DFT results

Formula & Space group & System & Theory & Atomic volume [Å^3/atom] \\
\hline
AgW₆ & No. 69 & -1.6% biaxial strain in the (100) plane & DFT (PBEsol) & 15.6 \\
Mn₃Zn₂O₈ & No. 12 & - & DFT (PBEsol) & 10.1 \\
In₂CuSe₃Br & No. 1 & +2% uniaxial strain along [100] & DFT (PBE) & 29.7 \\
HgP₄ & No. 92 & - & r2SCAN meta-GGA & 21.0 \\